optB88-vdW gives a substitutional tin impurity at the indium site (Sn_{In}) in InZnCo2Ir2Ti2 (P-4m2, no. 115) (1 out of 4) a density of states within about 0.4 eV of the Fermi level of 0.511 states/eV per atom, a spin polarisation near the Fermi level of 34.39 %, a net spin moment of the cell of 5.115 μB and a largest spin moment on one atom of 0.681 μB.

DFT-PBEsol predicts that a substitutional cadmium impurity at the gold site (Cd_{Au}) in AuMg2Ba (R3m, no. 160) (1 out of 8) has a density of states within about 0.4 eV of the Fermi level of 0.716 states/eV per atom.

BLYP gives Cr3As (Pm-3n, no. 223) a density of states within about 0.4 eV of the Fermi level of 0.896 states/eV per atom.

DFT (LDA) gives WNbHf2C3 (P-1, no. 2) a density of states within about 0.4 eV of the Fermi level of 0.358 states/eV per atom.